Calculated properties

BEEF-vdW on rescaled rev-vdW-DF2 geometries predicts that a layer of atomic H on the Si-terminated PtSi(011) surface (axes b < a < c, 10.1 H atoms/nm²) (remark: the same calculation in rev-vdW-DF2 missed its lab check on pure metals; metastable, as a structure with two adatoms bonded lies lower) has a mean adsorption energy per H atom relative to gaseous ½ H2, negative if exothermic of -0.18 eV.